Computed values

Within HSE06 at r2SCAN's lattice, Sc on Hf's site next to interstitial H in HfO2 in Pca21 (charge -2, C1 symmetry, local vibrational mode: the highest of 3) is found to have a wave number within the harmonic approximation of 1558 cm-1.